Calculated properties

With DFT (PBEsol), we obtain for Ba1 Ca1 O12 Sr2 Ti2 Zr2 (space group R3m) (remark: doubtful: the cell and its end members may not have kept one structure) a mixing energy relative to BaSr3Zr2Ti2O12 and BaCa3Zr2Ti2O12 in the R3m structure of -0.075 meV atom⁻¹.